Computed values

Q: What does optB88-vdW on rev-vdW-DF2 geometries give for an ordered monolayer of the thiol C12H23F3S (R-SH → RS* + ½ H2, R = 12,12,12-trifluorododecyl) on bare (111)-oriented aluminum surface (remark: not checked against measurements; a thicker slab binds a little more weakly; a small difference, which magnifies errors)?
A: The ΔE_rxn per additional molecule for a coverage change from 3.63 to 4.15 nm⁻² (exothermic if negative) is -2.2 eV and the ΔE_rxn per additional molecule for a coverage change from 4.15 to 4.84 nm⁻² (exothermic if negative) is -2.1 eV.

Task: estimate the PBE0-D3(BJ)//ωB97X-D3(BJ) result for the gas-phase dissociative ionization e⁻ + BMe2(CH2Ph) → BMe2 + CH2Ph⁺ + 2 e⁻ (remark: not checked against measurements).
Answer: Eth (thermochemical, 0 K) 11.02 eV

Q: What does PBEsol give for Ca-Hf co-doped wurtzite Al0.67Sc0.33N with 4.17% Ca and 4.17% Hf on the cation sites (zero stress, one Al28Sc16Hf2Ca2N48 special quasirandom structure (SQS), single-domain) (remark: not checked against measurements)?
A: The stiffness tensor element c11 is 271 GPa, the stiffness tensor element c12 is 147 GPa, the stiffness tensor element c13 is 132 GPa, the stiffness tensor element c33 is 165 GPa and the stiffness tensor element c44 is 92 GPa.

Task: estimate the RPBE on r2SCAN geometries result for Co_Ti at the unstable stacking fault along the 1/3[-12-10] slip path on (10-10) in titanium (P6_3/mmc) (remark: not checked against measurements; a lower structure may be missing; this method finds another magnetic state).
Answer: E_seg at the site nearest the fault plane, negative for binding -0.045 eV and E_seg at the most stable site near the fault, negative for binding -0.521 eV

Task: estimate the LC-ωPBE-D3(BJ)/SMD//B3LYP-D4 result for the aqueous cleavage of the Si-O bond of Si(OH)2F-OSi(OH)3 (a cluster model of SiO2) by acid hydrolysis with H3O⁺ (1 further explicit water, etchant at 1 mol/L, associative path) (remark: this method missed its lab check; with so few waters the barrier may be far off).
Answer: Gibbs free energy of activation ΔG‡ at 25 °C for the greatest climb from the reactants or any previously reached minimum 90.7 kJ mol⁻¹ and log10(k_Eyring/s⁻¹) per bond at 25 °C with 1 mol/L etchant -3.1

Q: What does DD-PBE0 on HSE06 geometries give for Hf on Si's site next to Hf on Si's site in alpha-quartz SiO2 (P3221) (charge +1, spin 1/2, about C1 symmetry, nucleus: Si with 4 O at 1.59 to 1.63 Å, 3.53 Å from the atom with the most spin) (remark: the isotropic part lacks core polarization)?
A: The ²⁹Si a_iso is 2.20 MHz and the axial spin-dipolar term b of the ²⁹Si A-tensor (A∥ = a_iso + 2b) is -0.36 MHz.

Q: What does HSE06 on r2SCAN geometries give for an O atom (bonded to 3 In; to 4 In without the defect; 3.93 Å from the defect) at interstitial H (charge -1; as H on metal; nearest metals In at 1.9 Å, In at 2.0 Å, In at 2.6 Å, In at 3.2 Å and In at 3.5 Å) in amorphous oxide of In and Zn in the atomic ratio 1:1 (remark: such values missed their lab check; a learned potential made the glass; usually not the lowest form at this charge)?
A: The ¹⁷O NMR quadrupolar coupling parameter C_Q is 3.47 MHz.

Task: estimate the PBEsol on HSE06 geometries result for the complex formed by Hf substituting for La and F substituting for O in hexagonal lanthanum oxide (charge -1, spin 1/2, on the O site with 6 La at a mean 2.73 Å, about C1 symmetry, nucleus: La with 7 O at 2.30 to 2.90 Å, 3.7 Å from the atom with the most spin) (remark: the cell is far too small for this state; the isotropic part lacks core polarization).
Answer: isotropic part of the ¹³⁹La hyperfine tensor 15.7 MHz and ¹³⁹La dipolar hyperfine term A_dip (A∥ = A_iso + 2A_dip) 6.87 MHz

Q: What does r2SCAN on r2SCAN+rVV10 geometries give for a Cl atom (bonded to Sn; one of 2 alike) of intact adsorbed SnCl4 on Ir(111)-(2×2) with 0.25 ML of O in fcc sites (surface concentration Γ = 0.98 nm⁻²) (remark: at best metastable, as a reacted form is lower)?
A: The Bader charge on Cl in the ground state is -0.51 e, the Bader atomic charge q(Cl) in the core-hole final state, hole charge counted is 0.07 e, the adsorbate Bader electron gain in the core-hole state (overstates charge transfer) is 0.72 and the difference between the highest and lowest initial-state Cl 2p3/2 shifts of like atoms is 0.15 eV.

Q: What does r2SCAN+rVV10 on r2SCAN geometries give for interstitially incorporated Ge in amorphous AlN (charge state q = 0, arithmetic mean over cells) (remark: not checked against measurements; a learned potential made the glass; a lower path may be missing)?
A: The overall barrier to travel 10 Å from the most stable position is 4.36 eV.

Q: What does HISS give for Ga on Si's site near the interface of SiO2 on Si3N4 (1.1 Å into the amorphous SiO2 from interface 2, at a site bonded to 1 N + 3 O, Fermi level at the VBM of amorphous Si3N4, against α-Ga and Si) (remark: one site in one model; a hybrid's energy for a metal is a doubtful reference; not checked against measurements)?
A: The defect formation energy in charge state 0 is 4.67 eV and the defect formation energy in charge state -1 is 5.20 eV.

Q: What does harmonic transition-state theory on optB88-vdW//rev-vdW-DF2 give for the reaction AlCpI2* → AlI2* + (Cp)* on Al-terminated Ni2Al3(10-11) (remark: the same calculation in rev-vdW-DF2 missed its lab check on barriers; an adsorbate's ring lies on the surface, and has nearly left its metal)?
A: The log10 of the forward rate constant in s⁻¹ at 200 °C is 6.5, the log10 of the forward rate constant in s⁻¹ at 300 °C is 7.7 and the log10 of the forward rate constant in s⁻¹ at 400 °C is 8.5.